Computed values

At the SevenNet-l3i5 (machine-learned potential) level, the (11-20) surface of SrAg2Zn [R3m] (4.5 Å film) shows a specific surface energy of 0.52 J m-2.

According to HSE, Li4Sr4BiSb3 [I4mm] has a volume of 28.1 A^3/atom.

According to PET-OMat-S+D3(BJ) (machine-learned potential), Al$_{2}$Se$_{3}$ [Cmc2$_{1}$, no. 36] has a Hill-averaged shear modulus G$_{H}$ of 20.96 GPa, a Young's modulus (Voigt–Reuss–Hill average) of 52.85 GPa and a Hill-averaged Poisson ratio of 0.260.

According to r2SCAN+SOC, the (101) surface of Hf2Ti4In2C [I4/mmm] (9.8 Å film) (remark: doubtful: it includes the strain energy of another functional's geometry) has a specific surface energy of 1.74 J m-2.

According to r²SCAN, a sheet of GaSe has an E$_{vac}$ − E$_{CBM}$ of 3.71 eV.

At the WC level, the (010) surface of Sc6PtCu5 [Cmmm] (13.6 Å film) shows a density of electronic states g(E) within roughly 0.2 eV on either side of the Fermi level of 0.810 states/eV per atom.

According to LDA, the (100) surface of CaCO3-IIIb [P-1] (8.7 Å film) has an ionisation energy of 5.91 eV.

At the SOGGA level, Ag incorporated on the Au sublattice (AgAu) (4-fold site) in Al$_{4}$Au$_{3}$IrLa$_{2}$ [C222, no. 21] (1 in 9) shows a density of electronic states g(E) within roughly 0.4 eV on either side of the Fermi level of 0.582 states/eV per atom.